Relaxed structures from a DFT study of B on Si's site at the Si core of the basal 90° Shockley partial in SiC (P63mc)

They can include metastable forms and reference structures, such as a clean host or a free molecule. Learned potentials proposed many of the starting structures, and made any amorphous part.

The defect in the dipole's cell (BC448Si447, charge +2, net moment 1 μB), relaxed in r2SCAN:
896
Lattice="19.5304 -20.1947 -1.4829 17.7455 20.1947 1.5496 0 0 12.3107" pbc="T T T"
C 7.01 -2.979 -0.084
Si 5.332 -2.253 -0.098
C 19.09 -17.97 -0.007
Si 20.896 -17.345 -0.017
C 20.977 -15.451 0.002
C 15.677 -15.427 0.015
Si 17.458 -14.8 0.011
Si 22.774 -14.827 0.002
C 17.494 -12.909 0.024
C 22.812 -12.921 0.024
Si 15.734 -12.274 0.027
Si 21.04 -12.286 0.024
Si 26.388 -12.317 0.043
C 10.427 -10.42 0.03
C 15.735 -10.397 0.039
C 21.051 -10.39 0.038
C 26.398 -10.397 0.047
Si 13.962 -9.778 0.039
Si 19.272 -9.759 0.041
Si 24.618 -9.75 0.043
C 8.648 -7.953 0.006
Si 10.42 -7.355 0.038
C 31.803 -5.311 0.044
Si 6.934 -4.851 -0.032
Si 28.171 -4.592 0.046
C 33.709 -2.802 0.024
C 28.155 -2.612 0.036
Si 31.935 -2.156 0.028
C 13.942 -7.901 0.052
C 19.251 -7.862 0.054
C 24.614 -7.831 0.051
C 29.971 -7.826 0.053
Si 15.697 -7.257 0.058
Si 21.022 -7.231 0.054
Si 26.397 -7.187 0.052
C 10.413 -5.508 0.06
C 15.648 -5.374 0.076
C 20.97 -5.337 0.064
C 26.381 -5.262 0.057
Si 12.14 -4.818 0.08
Si 17.395 -4.726 0.074
Si 22.737 -4.696 0.063
C 12.086 -2.933 0.124
C 17.286 -2.832 0.088
C 22.621 -2.799 0.068
Si 15.486 -2.218 0.107
Si 20.791 -2.187 0.075
Si 26.228 -2.072 0.096
C 15.265 -0.333 0.132
C 20.571 -0.302 0.078
Si 18.766 0.325 0.09
Si 24.005 0.397 0.097
Si 10.321 -2.407 0.153
C 25.888 -0.165 0.236
Si 13.432 0.279 0.186
C 9.899 -0.574 0.45
C 8.309 -0.559 1.101
Si 7.89 -2.391 1.442
C 2.925 -0.318 1.428
Si 4.757 0.293 1.374
C 4.934 2.184 1.438
Si 6.777 2.767 1.441
Si 18.24 -17.331 1.535
C 23.653 -15.471 1.537
C 18.32 -15.442 1.547
Si 20.108 -14.811 1.544
Si 7.767 -7.349 1.538
C 7.779 -5.494 1.521
C 4.434 -2.875 1.453
Si 2.711 -2.213 1.462
C 34.848 -0.291 1.54
Si 36.67 0.334 1.533
C 6.818 4.676 1.495
Si 10.429 10.433 1.543
C 15.799 12.31 1.537
C 21.099 12.284 1.536
Si 17.584 12.932 1.533
Si 22.871 12.888 1.536
Si 12.239 12.972 1.536
C 17.641 14.826 1.517
C 22.908 14.764 1.514
Si 14.091 15.486 1.52
Si 19.434 15.452 1.509
C 19.548 17.351 1.482
Si 17.805 17.995 1.491
Si 14.829 -14.773 1.556
C 14.852 -12.896 1.565
C 20.148 -12.912 1.561
C 25.486 -12.946 1.576
Si 13.088 -12.273 1.565
Si 18.382 -12.281 1.564
Si 23.711 -12.296 1.567
C 13.085 -10.41 1.573
C 18.387 -10.393 1.577
C 23.724 -10.389 1.579
Si 11.312 -9.805 1.57
Si 16.613 -9.763 1.58
Si 21.942 -9.755 1.579
Si 27.29 -9.752 1.589
C 11.302 -7.946 1.578
C 16.589 -7.875 1.594
C 21.928 -7.849 1.59
C 27.294 -7.82 1.591
Si 13.054 -7.296 1.592
Si 18.353 -7.241 1.595
Si 23.705 -7.213 1.591
Si 29.077 -7.179 1.591
C 13.021 -5.424 1.615
C 18.299 -5.353 1.61
C 23.665 -5.309 1.6
C 29.085 -5.236 1.587
Si 9.543 -4.917 1.601
Si 14.754 -4.751 1.619
Si 20.057 -4.713 1.608
Si 25.443 -4.656 1.597
Si 30.911 -4.66 1.581
C 14.656 -2.859 1.645
C 19.943 -2.817 1.619
C 25.344 -2.755 1.6
C 30.962 -2.741 1.571
Si 18.13 -2.2 1.629
Si 23.478 -2.162 1.606
Si 34.657 -2.188 1.556
Si 29.152 -2.066 1.577
C 17.932 -0.314 1.64
C 23.189 -0.281 1.61
C 29.355 -0.164 1.578
Si 21.399 0.342 1.613
Si 31.316 0.412 1.562
B 26.178 0.605 1.612
C 10.511 2.084 1.645
C 15.942 2.202 1.633
C 21.245 2.232 1.604
C 26.402 2.207 1.596
C 31.553 2.28 1.563
Si 12.305 2.768 1.639
Si 17.701 2.839 1.617
Si 22.971 2.894 1.599
Si 28.128 2.943 1.584
Si 33.347 2.885 1.557
C 12.238 4.671 1.597
C 17.616 4.726 1.594
C 22.917 4.768 1.584
C 28.155 4.807 1.574
Si 8.626 5.285 1.559
Si 14.021 5.33 1.593
Si 19.377 5.368 1.587
Si 24.658 5.434 1.58
Si 29.93 5.431 1.573
C 8.635 7.218 1.552
C 13.992 7.239 1.572
C 19.34 7.259 1.572
C 24.643 7.298 1.572
C 29.943 7.301 1.577
Si 12.203 7.861 1.566
Si 17.557 7.881 1.57
Si 22.867 7.898 1.57
Si 28.176 7.92 1.576
C 12.205 9.777 1.55
C 17.55 9.772 1.554
C 22.857 9.767 1.558
Si 15.776 10.406 1.551
Si 21.088 10.399 1.553
Si 26.397 10.381 1.566
C 9.558 -3.087 1.664
Si 12.87 -2.26 1.672
Si 16.111 0.31 1.663
C 12.583 -0.377 1.753
Si 10.707 0.185 1.887
Si 7.492 0.207 2.75
C 5.616 -0.36 2.884
Si 6.934 -4.851 3.046
C 7.01 -2.979 2.994
Si 5.332 -2.253 2.979
C 25.837 -0.166 2.973
Si 2.068 0.321 2.976
C 7.684 2.105 2.969
C 2.234 2.213 2.997
Si 4.053 2.826 2.985
Si 5.929 5.331 3.035
Si 22.07 15.423 3.045
C 16.882 17.366 3.034
C 19.095 -17.97 3.069
Si 20.899 -17.344 3.059
C 20.979 -15.45 3.079
C 15.684 -15.424 3.092
Si 17.463 -14.797 3.089
Si 22.775 -14.827 3.08
C 17.496 -12.907 3.102
C 22.812 -12.921 3.102
Si 15.735 -12.274 3.105
Si 21.041 -12.285 3.102
Si 26.388 -12.317 3.121
C 10.427 -10.417 3.106
C 15.734 -10.397 3.117
C 21.052 -10.389 3.116
C 26.398 -10.397 3.125
Si 13.962 -9.778 3.116
Si 19.273 -9.758 3.119
Si 24.619 -9.75 3.121
C 8.648 -7.952 3.083
C 13.942 -7.901 3.129
C 19.253 -7.861 3.132
C 24.616 -7.829 3.129
C 29.973 -7.829 3.128
Si 10.42 -7.355 3.116
Si 15.697 -7.257 3.135
Si 21.024 -7.229 3.132
Si 26.398 -7.183 3.131
C 10.413 -5.508 3.138
C 20.974 -5.335 3.143
C 26.384 -5.254 3.133
C 31.809 -5.317 3.114
Si 22.742 -4.691 3.143
Si 28.175 -4.589 3.128
C 33.723 -2.809 3.098
C 28.163 -2.6 3.126
Si 31.955 -2.164 3.098
Si 26.221 -2.05 3.101
C 32.186 -0.266 3.069
Si 24.028 0.388 3.119
Si 34.019 0.352 3.076
C 34.189 2.238 3.09
C 23.855 2.269 3.132
C 29.004 2.394 3.128
Si 9.545 2.691 3.136
Si 20.356 2.855 3.146
Si 25.562 2.959 3.117
Si 30.759 2.952 3.109
C 9.527 4.625 3.115
C 14.937 4.709 3.137
C 20.278 4.739 3.129
C 25.545 4.817 3.107
C 30.805 4.814 3.111
Si 11.32 5.294 3.127
Si 16.709 5.354 3.13
Si 22.027 5.389 3.124
Si 27.295 5.458 3.11
C 11.31 7.219 3.106
C 16.672 7.252 3.111
C 21.996 7.27 3.111
C 27.295 7.316 3.112
Si 9.53 7.861 3.092
Si 14.884 7.871 3.108
Si 20.218 7.887 3.108
Si 25.519 7.913 3.11
C 9.536 9.787 3.081
C 14.882 9.772 3.092
C 20.207 9.769 3.094
C 25.512 9.77 3.105
Si 13.104 10.413 3.087
Si 18.437 10.405 3.09
Si 23.737 10.388 3.096
C 13.125 12.328 3.074
C 18.457 12.3 3.074
C 23.739 12.259 3.079
Si 14.919 12.943 3.072
Si 20.234 12.919 3.071
C 14.971 14.844 3.058
C 20.287 14.808 3.051
Si 16.776 15.465 3.052
C 15.647 -5.374 3.154
Si 12.14 -4.818 3.158
Si 17.395 -4.727 3.152
C 12.086 -2.933 3.202
C 17.284 -2.834 3.168
C 22.636 -2.791 3.156
Si 10.321 -2.407 3.231
Si 15.485 -2.218 3.186
Si 20.801 -2.186 3.159
C 15.263 -0.334 3.212
C 20.601 -0.3 3.171
Si 18.779 0.326 3.177
C 13.248 2.17 3.19
C 18.611 2.216 3.158
Si 15.021 2.818 3.169
Si 13.431 0.278 3.264
Si 28.768 0.565 3.267
C 9.898 -0.574 3.527
C 8.309 -0.559 4.179
C 4.433 -2.875 4.531
Si 7.89 -2.391 4.519
Si 2.71 -2.213 4.539
C 2.923 -0.318 4.506
Si 4.756 0.293 4.452
Si 26.679 0.59 4.459
C 4.934 2.184 4.515
Si 6.776 2.767 4.518
C 17.995 19.892 4.548
Si 18.25 -17.329 4.614
C 23.653 -15.471 4.615
C 18.325 -15.44 4.625
Si 14.833 -14.775 4.633
Si 20.111 -14.809 4.622
C 14.852 -12.897 4.643
C 20.149 -12.911 4.638
Si 13.091 -12.265 4.644
Si 18.383 -12.279 4.642
Si 23.711 -12.295 4.645
Si 11.312 -9.803 4.648
Si 7.766 -7.348 4.616
C 7.779 -5.494 4.599
C 31.01 -2.775 4.647
Si 34.668 -2.19 4.632
C 34.867 -0.292 4.611
Si 36.68 0.334 4.607
Si 31.471 0.385 4.642
C 31.584 2.272 4.642
Si 33.367 2.889 4.636
Si 28.152 3.043 4.638
C 6.818 4.676 4.572
Si 8.626 5.285 4.636
Si 29.945 5.46 4.647
C 8.635 7.218 4.63
C 13.992 7.238 4.65
C 19.34 7.259 4.649
C 24.646 7.296 4.649
Si 12.204 7.861 4.643
Si 17.557 7.881 4.647
Si 22.869 7.897 4.647
C 12.206 9.776 4.627
C 17.55 9.772 4.632
C 22.857 9.766 4.636
Si 10.43 10.431 4.619
Si 15.776 10.406 4.628
Si 21.088 10.399 4.63
Si 26.396 10.383 4.643
C 15.799 12.31 4.612
C 21.099 12.284 4.613
Si 17.584 12.931 4.61
Si 22.871 12.889 4.613
Si 12.241 12.968 4.609
C 17.641 14.826 4.593
C 22.907 14.764 4.592
Si 14.097 15.481 4.595
Si 19.434 15.452 4.585
C 19.548 17.35 4.558
Si 17.806 17.995 4.566
C 25.486 -12.945 4.653
C 13.087 -10.404 4.653
C 18.388 -10.392 4.655
C 23.725 -10.388 4.657
Si 16.614 -9.762 4.658
Si 21.944 -9.752 4.657
Si 27.291 -9.752 4.666
C 11.302 -7.945 4.655
C 16.59 -7.874 4.672
C 21.933 -7.845 4.668
C 27.296 -7.819 4.668
Si 13.054 -7.296 4.67
Si 18.354 -7.241 4.673
Si 23.712 -7.205 4.669
Si 29.082 -7.185 4.666
C 13.021 -5.424 4.692
C 18.3 -5.353 4.687
C 23.678 -5.297 4.677
C 29.098 -5.247 4.66
Si 9.542 -4.917 4.678
Si 14.754 -4.751 4.697
Si 20.058 -4.713 4.685
Si 30.932 -4.679 4.657
Si 25.459 -4.631 4.671
C 9.558 -3.087 4.741
C 14.655 -2.859 4.724
C 19.945 -2.818 4.696
C 25.391 -2.703 4.676
Si 12.869 -2.26 4.75
Si 18.131 -2.202 4.706
Si 23.518 -2.154 4.69
Si 29.229 -2.098 4.655
C 17.934 -0.316 4.717
C 23.308 -0.269 4.704
C 29.688 -0.228 4.662
Si 16.113 0.31 4.74
Si 21.453 0.348 4.704
C 10.511 2.084 4.723
C 15.944 2.202 4.711
C 21.261 2.232 4.687
C 26.427 2.412 4.654
Si 12.305 2.768 4.717
Si 17.703 2.839 4.695
Si 22.988 2.888 4.673
C 12.237 4.671 4.675
C 17.617 4.726 4.672
C 22.925 4.764 4.663
C 28.178 4.875 4.657
Si 14.02 5.33 4.671
Si 19.378 5.368 4.665
Si 24.665 5.428 4.655
C 29.952 7.32 4.656
Si 28.178 7.925 4.652
C 12.581 -0.378 4.831
Si 10.706 0.185 4.965
Si 7.491 0.207 5.827
C 5.615 -0.359 5.962
C 7.683 2.105 6.047
Si 20.9 -17.344 6.14
Si 6.934 -4.851 6.123
C 7.01 -2.978 6.072
Si 5.331 -2.253 6.057
Si 2.068 0.322 6.056
C 2.234 2.213 6.076
Si 4.053 2.826 6.063
Si 5.929 5.331 6.113
Si 14.92 12.94 6.149
Si 20.233 12.92 6.148
C 14.974 14.84 6.135
C 20.287 14.809 6.128
Si 22.069 15.423 6.122
Si 16.778 15.463 6.13
C 16.89 17.363 6.11
C 19.097 -17.969 6.151
C 15.686 -15.423 6.169
C 20.979 -15.45 6.158
Si 17.465 -14.796 6.166
Si 22.775 -14.826 6.158
C 17.497 -12.906 6.179
C 22.813 -12.92 6.179
Si 15.736 -12.272 6.183
Si 21.041 -12.284 6.18
Si 26.388 -12.317 6.199
C 10.428 -10.413 6.185
C 15.735 -10.396 6.194
C 21.052 -10.387 6.193
C 26.398 -10.396 6.202
Si 13.963 -9.776 6.195
Si 19.273 -9.757 6.196
Si 24.619 -9.748 6.198
C 8.647 -7.951 6.161
C 13.942 -7.9 6.208
C 19.254 -7.86 6.209
C 24.618 -7.826 6.206
C 29.974 -7.83 6.208
Si 10.42 -7.355 6.194
Si 15.697 -7.257 6.213
Si 21.026 -7.228 6.209
Si 26.4 -7.18 6.206
C 10.413 -5.508 6.216
C 15.648 -5.374 6.231
C 20.977 -5.333 6.22
C 31.816 -5.325 6.198
C 26.393 -5.249 6.208
Si 12.14 -4.818 6.235
Si 17.395 -4.727 6.23
Si 22.746 -4.688 6.217
Si 28.197 -4.606 6.201
C 17.284 -2.834 6.245
C 22.643 -2.79 6.224
C 33.742 -2.819 6.179
C 28.214 -2.64 6.192
Si 20.808 -2.188 6.231
Si 31.985 -2.168 6.181
Si 26.323 -2.08 6.208
C 20.614 -0.302 6.236
C 32.28 -0.272 6.168
C 26.185 -0.174 6.213
Si 18.787 0.325 6.247
Si 34.065 0.348 6.166
Si 24.156 0.416 6.223
Si 29.075 0.558 6.156
C 18.615 2.216 6.234
C 34.207 2.239 6.17
C 23.888 2.274 6.215
C 28.973 2.366 6.184
Si 9.544 2.691 6.214
Si 15.021 2.818 6.246
Si 20.361 2.856 6.222
Si 30.781 2.949 6.178
Si 25.582 2.979 6.207
C 9.527 4.625 6.193
C 14.937 4.709 6.214
C 20.28 4.739 6.205
C 25.553 4.833 6.199
C 30.8 4.809 6.185
Si 11.32 5.294 6.205
Si 16.709 5.354 6.207
Si 22.03 5.387 6.2
Si 27.298 5.483 6.19
C 11.31 7.219 6.184
C 16.672 7.252 6.189
C 21.998 7.269 6.188
C 27.295 7.333 6.192
Si 9.53 7.861 6.17
Si 14.884 7.871 6.186
Si 20.219 7.887 6.186
Si 25.518 7.918 6.188
C 9.536 9.787 6.159
C 14.882 9.772 6.17
C 20.208 9.769 6.172
C 25.51 9.774 6.182
Si 13.105 10.412 6.164
Si 18.437 10.405 6.168
Si 23.736 10.39 6.173
C 13.126 12.327 6.151
C 18.456 12.3 6.151
C 23.739 12.26 6.157
C 12.085 -2.934 6.28
Si 10.32 -2.408 6.308
Si 15.485 -2.219 6.263
C 15.263 -0.334 6.288
Si 13.431 0.278 6.341
C 13.248 2.17 6.267
C 9.898 -0.574 6.605
C 8.308 -0.559 7.256
Si 4.755 0.293 7.531
C 4.433 -2.874 7.609
Si 7.89 -2.391 7.597
Si 2.71 -2.213 7.618
C 2.922 -0.317 7.586
C 4.933 2.184 7.593
Si 6.776 2.767 7.596
C 19.549 17.35 7.636
Si 17.807 17.994 7.646
C 17.994 19.892 7.63
Si 18.243 -17.33 7.693
C 23.653 -15.471 7.693
C 18.322 -15.44 7.703
Si 14.834 -14.769 7.71
Si 20.109 -14.81 7.7
C 14.855 -12.892 7.72
C 20.148 -12.911 7.716
C 25.486 -12.945 7.731
Si 13.092 -12.267 7.722
Si 18.382 -12.28 7.72
Si 23.711 -12.295 7.723
C 13.087 -10.405 7.731
C 18.388 -10.392 7.733
C 23.725 -10.387 7.734
Si 11.312 -9.804 7.728
Si 16.613 -9.763 7.736
Si 21.943 -9.752 7.735
Si 27.29 -9.751 7.744
C 11.302 -7.945 7.734
C 16.59 -7.874 7.749
C 21.932 -7.845 7.746
C 27.296 -7.817 7.746
Si 7.766 -7.348 7.694
Si 13.054 -7.296 7.748
Si 23.711 -7.206 7.746
Si 29.082 -7.185 7.747
C 7.779 -5.494 7.677
C 29.1 -5.248 7.743
Si 30.933 -4.679 7.736
Si 25.458 -4.637 7.747
C 31.012 -2.773 7.725
C 25.392 -2.717 7.745
Si 34.672 -2.191 7.716
Si 29.231 -2.097 7.716
C 34.878 -0.293 7.712
C 29.681 -0.222 7.656
Si 36.685 0.334 7.697
Si 31.476 0.388 7.692
C 31.588 2.274 7.711
Si 33.371 2.89 7.709
Si 28.156 3.043 7.739
C 6.818 4.676 7.65
C 17.618 4.726 7.748
C 22.927 4.763 7.74
C 28.179 4.875 7.722
Si 8.626 5.285 7.714
Si 14.02 5.33 7.748
Si 19.379 5.368 7.741
Si 24.663 5.439 7.735
Si 29.947 5.462 7.726
C 8.635 7.218 7.708
C 13.992 7.239 7.727
C 19.341 7.259 7.726
C 24.644 7.303 7.729
C 29.953 7.322 7.731
Si 12.204 7.861 7.721
Si 17.558 7.88 7.725
Si 22.868 7.9 7.725
Si 28.179 7.93 7.731
C 12.207 9.776 7.705
C 17.55 9.772 7.71
C 22.856 9.768 7.714
Si 10.43 10.431 7.698
Si 15.776 10.406 7.706
Si 21.087 10.4 7.708
Si 26.395 10.383 7.721
C 15.798 12.309 7.691
C 21.099 12.285 7.691
Si 17.584 12.931 7.688
Si 22.87 12.889 7.691
Si 12.244 12.964 7.69
C 17.642 14.825 7.671
C 22.907 14.765 7.67
Si 14.105 15.475 7.675
Si 19.434 15.452 7.664
Si 18.354 -7.241 7.75
C 13.021 -5.424 7.77
C 18.301 -5.353 7.764
C 23.678 -5.299 7.753
Si 9.542 -4.917 7.756
Si 14.754 -4.751 7.775
Si 20.059 -4.712 7.761
C 9.557 -3.087 7.819
C 14.655 -2.859 7.801
C 19.947 -2.818 7.769
Si 12.869 -2.26 7.827
Si 18.133 -2.202 7.781
Si 23.521 -2.155 7.754
C 17.938 -0.316 7.788
C 23.316 -0.268 7.752
Si 16.114 0.31 7.814
Si 21.459 0.348 7.761
C 10.511 2.085 7.8
C 15.944 2.202 7.787
C 21.264 2.232 7.759
C 26.431 2.401 7.765
Si 12.305 2.768 7.794
Si 17.704 2.838 7.77
Si 22.992 2.886 7.756
C 12.237 4.671 7.752
C 12.581 -0.378 7.908
Si 10.706 0.185 8.043
Si 26.69 0.575 7.952
Si 7.491 0.207 8.905
C 5.616 -0.359 9.04
C 7.01 -2.979 9.15
Si 5.331 -2.253 9.135
Si 2.068 0.322 9.138
Si 28.819 0.572 9.08
C 7.683 2.105 9.125
Si 4.053 2.826 9.142
C 19.09 -17.97 9.229
Si 20.896 -17.345 9.217
C 20.977 -15.451 9.235
C 15.68 -15.425 9.247
Si 17.46 -14.799 9.245
Si 22.774 -14.827 9.236
C 8.648 -7.952 9.239
Si 6.934 -4.851 9.201
Si 34.035 0.352 9.249
C 2.234 2.213 9.156
C 34.195 2.239 9.25
C 29.016 2.407 9.247
Si 5.929 5.331 9.191
Si 9.53 7.862 9.248
C 9.536 9.787 9.237
C 14.882 9.772 9.248
C 20.207 9.769 9.249
Si 13.105 10.412 9.243
Si 18.437 10.405 9.246
C 13.126 12.326 9.232
C 18.456 12.301 9.23
C 23.739 12.26 9.235
Si 14.92 12.94 9.229
Si 20.233 12.92 9.227
C 14.975 14.839 9.217
C 20.287 14.809 9.207
Si 22.069 15.423 9.201
Si 16.779 15.463 9.209
C 16.892 17.362 9.192
C 17.495 -12.908 9.257
C 22.812 -12.921 9.257
Si 15.735 -12.273 9.262
Si 21.04 -12.285 9.258
Si 26.388 -12.317 9.277
C 10.427 -10.418 9.264
C 15.735 -10.397 9.273
C 21.052 -10.389 9.271
C 26.398 -10.397 9.28
Si 13.962 -9.778 9.274
Si 19.273 -9.758 9.274
Si 24.619 -9.749 9.276
C 13.942 -7.901 9.286
C 19.253 -7.86 9.287
C 24.616 -7.827 9.284
C 29.973 -7.83 9.288
Si 10.42 -7.355 9.272
Si 15.697 -7.257 9.291
Si 21.025 -7.228 9.287
Si 26.398 -7.181 9.285
C 10.413 -5.508 9.294
C 15.648 -5.374 9.309
C 20.977 -5.333 9.296
C 31.812 -5.32 9.28
C 26.383 -5.248 9.29
Si 12.14 -4.818 9.313
Si 17.395 -4.727 9.306
Si 22.746 -4.689 9.293
Si 28.18 -4.595 9.275
C 17.284 -2.834 9.32
C 22.645 -2.787 9.295
C 33.729 -2.813 9.258
C 28.173 -2.608 9.259
Si 15.485 -2.219 9.339
Si 20.807 -2.186 9.304
Si 31.965 -2.167 9.262
Si 26.236 -2.09 9.313
C 20.615 -0.3 9.304
C 32.217 -0.27 9.252
Si 18.785 0.326 9.319
Si 24.047 0.381 9.337
C 13.248 2.17 9.344
C 18.613 2.216 9.309
C 23.869 2.266 9.303
Si 9.545 2.691 9.292
Si 15.021 2.818 9.322
Si 20.359 2.855 9.298
Si 25.559 2.99 9.288
Si 30.773 2.959 9.25
C 9.527 4.625 9.271
C 14.937 4.709 9.291
C 20.279 4.738 9.282
C 25.545 4.838 9.28
C 30.812 4.821 9.258
Si 11.32 5.294 9.282
Si 16.709 5.354 9.284
Si 22.029 5.388 9.277
Si 27.298 5.476 9.267
C 11.31 7.219 9.262
C 16.672 7.252 9.266
C 21.998 7.27 9.266
C 27.295 7.328 9.269
Si 14.884 7.871 9.264
Si 20.218 7.887 9.263
Si 25.518 7.916 9.268
C 25.51 9.773 9.261
Si 23.736 10.389 9.251
C 12.085 -2.934 9.357
Si 10.321 -2.407 9.386
C 15.263 -0.334 9.363
C 25.844 -0.225 9.412
Si 13.431 0.278 9.418
C 9.898 -0.574 9.682
C 8.309 -0.559 10.334
Si 4.757 0.293 10.609
C 4.434 -2.875 10.687
Si 7.89 -2.391 10.675
Si 2.711 -2.213 10.696
C 2.925 -0.318 10.664
C 29.507 -0.196 10.699
C 4.934 2.184 10.671
Si 6.777 2.767 10.674
C 6.818 4.676 10.728
C 22.907 14.764 10.747
Si 19.434 15.452 10.743
C 19.549 17.35 10.716
Si 17.807 17.995 10.727
C 17.995 19.892 10.716
Si 18.235 -17.332 10.77
C 23.653 -15.471 10.77
C 18.319 -15.442 10.781
Si 14.826 -14.776 10.789
Si 20.106 -14.811 10.778
C 14.85 -12.898 10.798
C 20.147 -12.913 10.793
C 25.486 -12.946 10.809
Si 13.086 -12.275 10.802
Si 18.381 -12.281 10.798
Si 23.711 -12.296 10.8
C 13.085 -10.411 10.81
C 18.388 -10.393 10.81
C 23.724 -10.388 10.811
Si 11.312 -9.806 10.805
Si 16.614 -9.763 10.814
Si 21.942 -9.754 10.812
Si 27.29 -9.752 10.821
C 11.302 -7.947 10.811
C 16.59 -7.874 10.827
C 21.93 -7.847 10.824
C 27.294 -7.819 10.823
Si 7.767 -7.349 10.771
Si 13.054 -7.296 10.826
Si 18.353 -7.241 10.828
Si 23.707 -7.21 10.824
Si 29.078 -7.181 10.823
C 7.779 -5.494 10.755
C 13.021 -5.424 10.848
C 18.3 -5.353 10.841
C 23.67 -5.304 10.832
C 29.088 -5.239 10.818
Si 9.543 -4.917 10.834
Si 20.057 -4.712 10.838
Si 30.918 -4.668 10.813
Si 25.448 -4.645 10.839
C 19.944 -2.817 10.843
C 30.977 -2.755 10.8
Si 23.491 -2.16 10.847
Si 34.658 -2.188 10.795
Si 29.179 -2.083 10.79
C 34.848 -0.291 10.792
Si 36.671 0.335 10.775
Si 31.374 0.405 10.762
C 21.25 2.232 10.841
C 31.566 2.278 10.789
C 26.431 2.395 10.825
Si 17.701 2.839 10.847
Si 22.976 2.891 10.833
Si 33.354 2.887 10.789
Si 28.167 3.027 10.787
C 12.238 4.671 10.83
C 17.616 4.726 10.825
C 22.92 4.766 10.82
C 28.176 4.863 10.8
Si 8.626 5.285 10.792
Si 14.021 5.33 10.826
Si 19.377 5.368 10.818
Si 24.66 5.431 10.82
Si 29.945 5.456 10.799
C 8.635 7.218 10.786
C 13.992 7.238 10.805
C 19.34 7.259 10.804
C 24.645 7.297 10.81
C 29.951 7.317 10.808
Si 12.204 7.861 10.799
Si 17.557 7.88 10.802
Si 22.868 7.898 10.804
Si 28.178 7.923 10.811
C 12.207 9.776 10.784
C 17.55 9.772 10.788
C 22.857 9.766 10.792
Si 10.43 10.431 10.777
Si 15.776 10.406 10.785
Si 21.088 10.399 10.786
Si 26.396 10.382 10.8
C 15.798 12.31 10.771
C 21.099 12.284 10.769
Si 17.584 12.931 10.767
Si 22.871 12.889 10.769
Si 12.242 12.966 10.77
C 17.641 14.825 10.751
Si 14.1 15.479 10.754
Si 14.754 -4.751 10.852
C 9.558 -3.087 10.897
C 14.656 -2.859 10.878
C 25.363 -2.73 10.856
Si 12.87 -2.26 10.905
Si 18.13 -2.2 10.856
C 17.932 -0.315 10.862
C 23.229 -0.276 10.864
Si 16.112 0.31 10.889
Si 21.415 0.345 10.857
C 10.511 2.084 10.878
C 15.942 2.202 10.864
Si 12.305 2.768 10.872
C 12.582 -0.378 10.985
Si 26.516 0.575 10.975
Si 10.707 0.185 11.12
Si 7.492 0.207 11.983
C 5.617 -0.36 12.117
Si 2.068 0.321 12.212
Si 28.825 0.564 12.244
C 7.684 2.105 12.202
C 2.233 2.213 12.232
Si 4.053 2.826 12.219
C 32.134 -0.256 12.329
Si 33.992 0.355 12.325
C 34.181 2.239 12.327
C 28.979 2.378 12.328
Si 30.755 2.949 12.332
C 9.527 4.625 12.348
C 30.797 4.809 12.338
Si 5.928 5.331 12.269
Si 27.298 5.454 12.35
C 11.31 7.219 12.339
C 16.672 7.252 12.344
C 21.995 7.271 12.343
C 27.295 7.313 12.349
Si 9.53 7.861 12.325
Si 14.884 7.871 12.341
Si 20.217 7.887 12.341
Si 25.52 7.913 12.346
C 9.536 9.787 12.315
C 14.882 9.772 12.326
C 20.207 9.769 12.327
C 25.512 9.77 12.338
Si 13.104 10.413 12.322
Si 18.437 10.405 12.324
Si 23.737 10.387 12.329
C 13.125 12.329 12.311
C 18.457 12.301 12.308
C 23.739 12.259 12.312
Si 14.919 12.943 12.308
Si 20.234 12.919 12.304
C 14.971 14.843 12.296
C 20.287 14.808 12.285
Si 22.07 15.423 12.278
Si 16.776 15.465 12.288
C 16.883 17.366 12.271
C 13.249 2.17 12.422
C 18.605 2.216 12.388
C 23.858 2.272 12.373
Si 9.545 2.691 12.37
Si 15.021 2.817 12.401
Si 20.35 2.857 12.377
Si 25.57 2.955 12.383
C 14.937 4.709 12.369
C 20.275 4.74 12.36
C 25.548 4.811 12.363
Si 11.32 5.294 12.36
Si 16.709 5.354 12.362
Si 22.024 5.39 12.355
C 17.993 19.892 13.788
